bare RuO2(110), reaction NH3 → NH2* + H* (dissociative adsorption), 1.18 nm² cell by r2SCAN+rVV10 (remark: r2SCAN+rVV10's magnetism here may be an artefact) => TS bond length of the H–N bond that is cleaved 1.45 angstrom, minimum possible magnitude of the imaginary frequency at the saddle point 537 cm⁻¹
the reaction MoH2Cp2* → MoH2(Cp)* + (Cp)* on Si-terminated tetragonal MoSi2(112) precovered with 19.4 Mo per nm², 1.65 nm² cell by harmonic transition-state theory on rev-vdW-DF2 (remark: this method missed its lab check on clean surfaces' barriers; the surface itself rearranges; may be too fast, as any rise to the separated fragments isn't counted; DFT didn't follow the whole path) => base-10 logarithm of the reactive sticking coefficient at 300 °C 0.0
cubic diindium trioxide, zirconium–vacancy defect pair (Zr$_\text{In}$–V$_\text{In}$), charge -1, spin 1/2, on the In site with 6 O at a mean 2.18 Å and the In site with 6 O at a mean 2.19 Å, about C1 symmetry, nucleus: In with 6 O at 2.06 to 2.30 Å, 2.3 Å from the atom with the most spin by DD-PBE0 on HSE06 geometries (remark: this charge is never the stable one; the isotropic part lacks core polarization) => indium-115 isotropic HFC constant -142 MHz, axial component of the ¹¹⁵In hyperfine tensor, (A∥ − a$_{iso}$)/2 -1.93 MHz
clean anatase (101) face of TiO$_2$, reaction SiH3(NiPr2) → SiH3* + NiPr2* (dissociative adsorption), periodic cell with a 1.16 nm² cross section by HSE06-D3(BJ)//r2SCAN+rVV10 (remark: r2SCAN+rVV10 missed its lab check on barriers) => E$_a$ (from the adsorbed state) 0.64 eV, TS energy relative to isolated reactants -0.43 eV, backward energy barrier 0.75 eV, overall E$_a$ (max. rise from any state to a later state) 0.64 eV
second transition state in the aqueous cleavage of the Si-N bond of SiCl(OH)2-NHSiH3 (a cluster model of nitride with leftover Cl) by H2F3⁻, 3 further explicit waters, etchant at 1 mol/L, associative path; at this point: H transfer by ωB97M-V/SMD//B3LYP-D4 => Wiberg index of the scissile Si–N bond to the leaving group 0.62, central Si atomic charge (IAO) 1.81 e, charge of the departing N atom in the intrinsic atomic orbital basis -1.08 e
zinc-blende GaP [F-43m], Te on P's site next to a vacancy of P, in its lowest form at each charge by HSE06 (remark: not checked against measurements) => change in defect formation energy at -1.5% volumetric strain under hydrostatic deformation, charge state 0 -47 meV, change in defect formation energy at +1.5% volumetric strain under hydrostatic deformation, charge state 0 32 meV, ΔE$_f$ at -2% biaxial strain in the (001) plane, lowest-energy defect orientation, q = 0 -488 meV, ΔE$_f$ at +2% biaxial strain in the (001) plane, lowest-energy defect orientation, q = 0 -140 meV, formation energy at -1% strain under [110] uniaxial stress relative to the unstrained crystal, charge state 0, energetically most favourable orientation -124 meV, formation energy at +1% strain under [110] uniaxial stress relative to the unstrained crystal, charge state 0, energetically most favourable orientation -53 meV
wurtzite AlN [P63mc], Be on Al's site next to Ge on Al's site, charge -1, spin 1/2, about Cs symmetry, nucleus: Al with 4 N at 1.86 to 1.90 Å, 3.16 Å from the atom with the most spin, mean of 2 alike by DD-PBE0 on HSE06 geometries (remark: this charge is never the stable one; rough, as it's sensitive to the k-mesh; the isotropic part lacks core polarization) => isotropic ²⁷Al HFCC 13.7 MHz, ²⁷Al anisotropic hyperfine constant b (A∥ = a + 2b) 1.46 MHz
gaseous Co(EtCp)F⁺, triplet, cation of: (ethylcyclopentadienyl)fluorocobalt by PBE0-D3(BJ)//ωB97X-D3(BJ) (remark: a ground state's spin is unsure) => E$_{el}$(S = 0) − E$_{el}$(S = 1) 0.16 eV, electronic energy difference E(quintet) − E(triplet) 0.15 eV
indium monophosphide, carbon–cadmium defect pair (C$_\text{P}$–Cd$_\text{In}$), charge -1, spin 1/2, about C3v symmetry, nucleus: In with 4 P at 2.55 to 2.57 Å, 6.57 Å from the atom with the most spin, mean of 3 alike by DD-PBE0 on HSE06 geometries => integrated spin magnetization in the atom's Voronoi volume 0.005 electrons
baddeleyite (zirconium(IV) oxide), niobium–scandium defect pair (Nb$_\text{Zr}$–Sc$_\text{Zr}$), charge +1, spin 1/2, about C1 symmetry, nucleus: Nb with 7 O at 1.87 to 2.32 Å, part of the defect, 4.27 Å from the atom with the most spin by HSE06 (remark: not checked against measurements; a lower, rearranged state exists) => ⁹³Nb quadrupolar coupling constant (C$_Q$) -60.8 MHz, asymmetry parameter η 0.22
AlF on Al-terminated ZrAl$_3$(110) with the ZrAl₃-type (D0₂₃) structure by rev-vdW-DF2 => shortest bond between an Al atom of the adsorbate and an Al atom of the surface 2.57 angstrom, length of the Al–F bond in the adsorbed state 1.68 angstrom
Ti$_2$AlC [P6$_3$/mmc, no. 194], Na$_\text{i}$ diffusion by r²SCAN => μ(Na) in the lowest-energy state 0.11 Bohr magnetons, ΔV$_{rel}$ (ground state) 19.1 Å^3, d$_{min}$(Na-Ti) in the lowest-energy configuration 2.90 angstrom, d$_{min}$(Na-Al) in the lowest-energy configuration 3.06 angstrom
Si2N2O [Cmc21], Al on Si's site next to B on Si's site, charge 0, spin 1, about C1 symmetry, nucleus: O with 1 B at 1.44 Å and 1 Si at 1.63 Å, 2.42 Å from the atom with the most spin by HSE06 => principal component of A(¹⁷O) with the smallest absolute value -9.73 MHz, ¹⁷O HFC principal value A$_{ii}$ (second largest in magnitude) -17.9 MHz, oxygen-17 hyperfine interaction tensor eigenvalue farthest from zero -21.0 MHz, core-polarization contribution to the ¹⁷O isotropic hyperfine coupling constant 5.00 MHz
polar orthorhombic (Pca21) HfO2 with Ti on 12.5% of the cation sites, (111) film at -2% biaxial strain, one quasi-random Hf28Ti4O64 cell, uniform polarization reversal with the polar and spacer layers swapping roles by HSE06 on r2SCAN+rVV10 geometries => theoretical band gap (at the transition state) 4.93 eV
amorphous In-Ga-Zn-O (In:Ga:Zn = 10:1:1), O atom (bonded to 4 In at 2.09 to 2.60 Å), defect-free, melt-quenched sample 6 by HSE06 on r2SCAN geometries (remark: such values missed their lab check; a learned potential made the glass) => nuclear quadrupole coupling constant C_Q of ¹⁷O -2.39 MHz
α-quartz SiO$_2$(0001) with 9.7 geminal silanols per nm² after 9.7 OH per nm² were exchanged for F, one impact of a neutral 50 eV Ar atom, 0° incidence, line of flight 1.19 Å from F located 1.3 Å above the top and 1.39 Å from Si located at the top, surface temperature 0 K by r2SCAN molecular dynamics (remark: not checked against measurements; one trajectory, not a mean) => kinetic energy retained by the reflected argon 2.34 eV, retained energy fraction of reflected Ar 4.7 %, angle between the outgoing direction of the reflected Ar and the surface normal 11 °, Ar scattering angle on reflection (0 = undeflected) 169 °
amorphous GeSe network, reaction Ge-Se + HCl → Ge-Cl + H-Se of one molecule with one Ge-Se bond, one typical site, bond length 2.43 Å, attacked Ge bound to 2 Se and 1 Ge, leaving Se bound to 2 Ge with a bond angle of 104° by r2SCAN on r2SCAN+rVV10 geometries (remark: barely checked against measurements; a learned potential made the glass; probably about 0.2 eV too low, to judge by coupled cluster on molecules; the attacked bond doesn't fully break) => ΔE‡ (relative to the separated gas molecule and glass) 1.22 eV, transition-state energy above the molecule's lowest state beside the bond 0.65 eV
substitutional Mn on Ti sites at the (101) twin boundary in C54 TiSi$_2$, 1.24 nm⁻² solute, setting a < b < c by PBEsol + Landauer transport (remark: the same calculation in r2SCAN missed its lab check on pure metals' clean boundaries; what a magnetic solute adds depends strongly on the functional; the functionals differ on the solute's moment; may not be converged; its magnetic state is unsure) => spin-up specific resistance 2.99 fΩ m², spin-down specific resistance 2.99 fΩ m²
aqueous cleavage of the Si-O bond of Si(CH3)2-O in the ring Si(CH3)2O(SiH2O) (a cluster model of a low-k organosilicate) by acid hydrolysis with H3O⁺, extra explicit waters: 3, etchant: 1 M, mechanism: associative by ωB97M-V/SMD//B3LYP-D4 (remark: this method missed its lab check; probably too high, as the hydronium must stay beside the bond) => G(reactant complex) − G(separated reactants) at 25 °C 36.7 kJ mol⁻¹, ΔG of TS1 for Si-O bond formation at 25 °C with respect to the separate reactants 47.4 kJ mol⁻¹, ΔG of the adduct intermediate with respect to the separate reactants at 25 °C 46.4 kJ mol⁻¹, ΔG‡ of the second TS (Si–O scission with H transfer, 25 °C) measured from the separated reactants 47.8 kJ mol⁻¹, relative Gibbs energy of the post-reaction complex (25 °C, separated reactants as zero) -54.6 kJ mol⁻¹
Ta(110) (clean surface), O atom (bonded to H and C, and to 2 Ta of the surface) of intact adsorbed EtOH, coverage 0.81 × 10¹⁴ cm⁻² by r2SCAN ΔSCF on r2SCAN+rVV10 geometries (remark: at best metastable, as a reacted form is lower) => binding energy of the O 1s photoemission line (zero at the Fermi level, calibrated using one measured line) 533.74 eV
ligand-exchange pathway from Hf(CH$_3$O)$_4$ + SiH$_2$Cl$_2$ to Hf(CH$_3$O)$_3$Cl + SiH$_2$ClOCH$_3$ in the gas phase by ωB97X-D3(BJ) => length of the reacting Hf–O bond in the first reactant 1.93 angstrom, Hf–O Mayer bond order in the first reactant (reacting bond) 0.98, Hirshfeld stockholder charge of the first reactant's hafnium atom 0.88 e, length of the reacting Si–Cl bond in the second reactant 2.04 angstrom, second-reactant Mayer bond order for the Si–Cl bond that undergoes reaction 1.18, Hirshfeld charge on Si in the second reactant 0.35 e
gas-phase reaction Mo(N(CH3)2)4 + Si(NH2)4 → Mo(NHSi(NH2)3)(N(CH3)2)3 + HN(CH3)2, second reactant: a molecular model of an amino group; surface modeled: silicon nitride by transition-state theory with Eckart tunneling on ωB97M-V//ωB97X-D3(BJ) (remark: not checked against measurements; another of the model's groups binds in the highest saddle, which may lie too low) => common logarithm of the high-pressure limiting rate coefficient in cm³ molecule⁻¹ s⁻¹ at 100 °C -20.1, common logarithm of the high-pressure limiting rate coefficient in cm³ molecule⁻¹ s⁻¹ at 200 °C -19.3, common logarithm of the high-pressure limiting rate coefficient in cm³ molecule⁻¹ s⁻¹ at 300 °C -18.7, common logarithm of the high-pressure limiting rate coefficient in cm³ molecule⁻¹ s⁻¹ at 400 °C -18.3
monoclinic hafnium(IV) oxide, interstitial tungsten atom (W$_\text{i}$), q = 0 by r²SCAN (remark: such values missed their lab check; the ground state's spin is unsure) => initial-state O 1s core-level binding energy shift relative to the pristine crystal for an atom 3.3 Å from the defect center 0.09 eV
gallium monoarsenide, arsenic–zinc defect pair (As$_\text{Ga}$–Zn$_\text{Ga}$), charge -1, atom: As with 3 Ga at 2.42 to 2.43 Å and 1 Zn at 2.43 Å, 2.4 Å from the defect by r²SCAN => ground-state Bader charge of As -0.67 e, Bader charge difference Δq of As (defective minus pristine crystal) 0.00 e
amorphous In-Zn mixed oxide with a molar In-to-Zn ratio of 2:1, O atom (neighbours Zn at 2.10 Å (which has 4 O), In at 2.13 Å (5 O), In at 2.15 Å (6 O), In at 2.21 Å (6 O)), defect-free, melt-quenched sample 2, broadened by 1 eV, energy scale aligned to the experimental peak of ZnO by r2SCAN with half a core hole (remark: not checked against measurements; a learned potential made the glass) => O K-edge absorption cross section at the 1st of 4 peaks 1.03 Mb, peak absorption cross section at the oxygen K edge (2nd peak out of 4) 0.75 Mb, oxygen K-edge X-ray absorption cross section at peak 3 of 4 0.95 Mb, O K-edge NEXAFS peak height (absolute cross section, 4th of 4 peaks) 0.39 Mb
amorphous In-Ga-Zn-O (In:Ga:Zn = 2:1:2), O atom (neighbours Ga at 1.96 Å (which has 3 O), Ga at 2.06 Å (5 O), In at 2.16 Å (5 O), Zn at 2.16 Å (5 O); 4.1 Å from the defect) at an O vacancy holding one H (charge 0; as H on metal; the missing O was bonded to 2 Ga and 1 Zn; nearest metals Ga at 1.7 Å, Zn at 1.9 Å, Ga at 2.3 Å, Zn at 3.0 Å and In at 3.4 Å) by LAK on r2SCAN geometries (remark: not checked against measurements; a learned potential made the glass; it may ionize in a larger cell; this form is never the stable one in HSE06) => isotropic ¹⁷O hyperfine constant a$_{iso}$ -72.4 MHz, smallest-magnitude ¹⁷O A-tensor principal component -62.9 MHz, principal ¹⁷O HFCC (middle in magnitude) -62.9 MHz, oxygen-17 principal hyperfine parameter A of largest magnitude -91.6 MHz
zinc-blende-type GaN alloyed with Sr and Ge at cation fractions of 25% and 25%, respectively, zero stress, one Ga$_{24}$Sr$_{12}$Ge$_{12}$N$_{48}$ special quasirandom structure (SQS) by LDA (remark: not checked against measurements) => energy referenced to the wurtzite polymorph 88.9 meV per formula unit
adsorbed CHCHCCHCHCHCC on Rh(100) by RPBE//rev-vdW-DF2 (remark: the same calculation in rev-vdW-DF2 missed its lab check) => ΔE$_{form}$ (ref. CH$_4$(g) and H$_2$(g)) 9.80 eV
amorphous In-Ga-Zn-O (In:Ga:Zn = 1:1:2), O atom (neighbours Ga at 1.83 Å (which has 4 O), Zn at 1.89 Å (3 O), In at 2.11 Å (5 O); 3.67 Å from the defect) at an O vacancy (charge +2; the missing O was bonded to 1 In and 2 Zn; nearest metals Zn at 2.0 Å, Zn at 2.4 Å, In at 2.7 Å, Ga at 3.1 Å and Ga at 3.5 Å), 1 eV line broadening, absolute energy scale set by the measured peak of ZnO by r2SCAN with a full core hole (remark: such values missed their lab check; a learned potential made the glass) => 5th peak energy in O K-XANES (of 5 peaks) 542.6 eV
diamond-cubic Ge [Fd-3m], N on Ge's site next to interstitial O, at the measured lattice, charge 0, spin 1/2, about C1 symmetry, nucleus: N with 3 Ge at 1.92 to 1.97 Å, part of the defect, 3.03 Å from the atom with the most spin by HSE06 => isotropic ¹⁴N hfcc 38.2 MHz, ¹⁴N dipolar HFCC A$_{dip}$ (A∥ = A$_{iso}$ + 2A_dip) 3.87 MHz, e²Qq/h (¹⁴N) -3.73 MHz, asymmetry parameter η 0.31, integrated spin magnetization in the atom's Voronoi volume 0.096 electrons, s contribution to the site's PAW-sphere spin magnetisation 0.013 electrons
Si$_2$Cl$_6$ on Co/Si-terminated CoSi(100) with 2.6 Me-amd nm⁻² preadsorbed, 1.56 nm² cell, Me-amd: N,N'-dimethylacetamidinate by rev-vdW-DF2 (remark: this method missed its lab check on clean surfaces; an adsorbed state may be short-lived; the clean surface's cell may differ in width) => adsorption energy difference from the bare surface (positive if weaker) 0.40 eV
C2 on δ-Ni$_2$Si(100) in the b < a < c setting, Ni-terminated, precovered with Si (19.1 nm⁻²), simulation cell of 1.05 nm² in the surface plane by rev-vdW-DF2 (remark: the surface itself rearranges; the layer rearranges into a lower form than its reference; an adsorbed state may be short-lived) => nearest surface Si distance from adsorbate C 1.83 angstrom, carbon–carbon bond length in the adsorbate 1.46 angstrom